| compound | symmetry | method | V/N [Å³/atom] |
|---|---|---|---|
| Ru4AgPt3Al8 | I4/mmm | PET-OMat-S (machine-learned potential) | 14.1 |